Simulation summary

Crystal  Symmetry  System  Functional  Calculated energy band gap [eV]  measured
SnS2  Fd-3m  -3.6% uniaxial strain along [001]  RS-DDH  2.13  unstrained SnS2 (hexagonal, P-3m1): band gap 2.3 eV
MgLa3N  Pm-3m  using the MgY3N cell parameters  DFT (r2SCAN)  0.00  -
CsAgS  P-6m2  using the RbAgS cell parameters  hybrid DFT (HSE06)  1.70  -
Pt2Al  Cmc2_1  using the Ni2Al cell parameters  hybrid DFT (HSE06)  0.00  -